{"formula": "Sr2Ca3Ag2", "sg": "C2/m", "case": "(100) surface plane, terminated by Ca over Ca and SrAg", "xc": "DFT-r2SCAN", "vacuum work function [eV]": 2.79}
{"formula": "Hf2Ta2C3", "sg": "C2/m", "case": "(100) surface, ending in HfTa over 2 C", "xc": "DFT-r2SCAN", "vacuum work function [eV]": 4.78}
{"formula": "Al2SiO", "sg": "I-42d", "case": "(001) surface plane, terminated by half a plane of Al over SiO", "xc": "DFT-r2SCAN", "vacuum work function [eV]": 4.41}
{"formula": "MgIr2O6", "sg": "P42/mnm", "case": "(001) surface plane, terminated by MgO2 over IrO2", "xc": "DFT-r2SCAN", "vacuum work function [eV]": 4.32}